* clean Si(100) surface with the p(2×2) buckled-dimer reconstruction, one impact of a neutral 75 eV Ar atom, normally incident on a substrate at 0 K, aimed 0.1 Å off the outermost silicon atom, along a line 0.10 Å from top-layer silicon and 1.82 Å from silicon 1.4 Å beneath the top, depths from the outermost substrate atom, negative on the vacuum side: r²SCAN molecular dynamics (remark: one trajectory, not a mean) kinetic energy of the slab (at 25.6 fs) 67.61 eV, kinetic energy of the slab (at 48.5 fs) 58.52 eV, kinetic energy of the slab (at 123 fs) 9.91 eV, kinetic energy of the slab (at 207 fs) 8.92 eV, kinetic energy of the slab (at 276 fs) 9.72 eV, kinetic energy of the slab (at 333 fs) 7.11 eV
* reaction TiCp(NH)Cl3* → TiCp(NH)Cl2* + Cl* on N/Ti-terminated TiN(100): harmonic transition-state theory on rev-vdW-DF2 (remark: this method missed its lab check on barriers) log10 of the forward rate constant in s⁻¹ (200 °C) 7.9, log10 of the forward rate constant in s⁻¹ (300 °C) 8.8, log10 of the forward rate constant in s⁻¹ (400 °C) 9.5, log10 of the backward rate constant in s⁻¹ (300 °C, per site at unit coverages) 8.8